orthorhombic Ba5Zn6 in Cmmm
functional: revTPSS
net spin moment: 0.0 μ_B/atom

tetragonal Y3Sb in P42/n
functional: r²SCAN
remark: the magnetic order is undecided
net spin moment: 0.0 μ_B/atom